{"formula": "PdAu2Cu4Sn5", "sg": "P3m1", "case": "neutral Pd-on-Cu antisite (site 3 of 4), 36-atom cell", "xc": "r2SCAN", "mean outward relaxation of the nearest neighbours around the defect [Å]": 0.079, "greatest distance moved by any host atom [Å]": 0.118}
{"formula": "Mn2Fe3Co4Ni3", "sg": "Cm", "case": "Ni(Fe) (q = 0) (next to 5 Co, 6 Fe and 1 Ni), supercell of 36 atoms", "xc": "PBEsol", "remark": "doubtful", "mean outward relaxation of the nearest neighbours around the defect [Å]": -0.004, "greatest distance moved by any host atom [Å]": 0.013}
{"formula": "MgNiSi", "sg": "P4/nmm", "case": "Si(Mg) (q = 0), supercell of 48 atoms", "xc": "r2SCAN", "mean outward relaxation of the nearest neighbours around the defect [Å]": -0.084, "greatest distance moved by any host atom [Å]": 0.256}
{"formula": "MnRuIrGe", "sg": "F-43m", "case": "neutral Ru vacancy, 32-atom cell", "xc": "PBEsol", "mean outward relaxation of the nearest neighbours around the defect [Å]": -0.105, "greatest distance moved by any host atom [Å]": 0.127}
{"formula": "ScCoSn4", "sg": "Fmmm", "case": "neutral Sn vacancy (site 1 of 2), 24-atom cell", "xc": "r2SCAN", "mean outward relaxation of the nearest neighbours around the defect [Å]": 0.104, "greatest distance moved by any host atom [Å]": 0.347}
{"formula": "ZrMn2B2", "sg": "I4/mmm", "case": "V(Zr) (q = 0), supercell of 25 atoms", "xc": "r2SCAN", "mean outward relaxation of the nearest neighbours around the defect [Å]": 0.005, "greatest distance moved by any host atom [Å]": 0.063}
{"formula": "CrCoB", "sg": "Fmmm", "case": "V(Cr) (q = 0), supercell of 36 atoms", "xc": "PBEsol", "mean outward relaxation of the nearest neighbours around the defect [Å]": -0.034, "greatest distance moved by any host atom [Å]": 0.160}
{"formula": "ordered CuI0.75Cl0.25", "sg": "P-43m", "case": "V(Cu) (q = 0), supercell of 32 atoms", "xc": "r2SCAN", "mean outward relaxation of the nearest neighbours around the defect [Å]": -0.006, "greatest distance moved by any host atom [Å]": 0.175}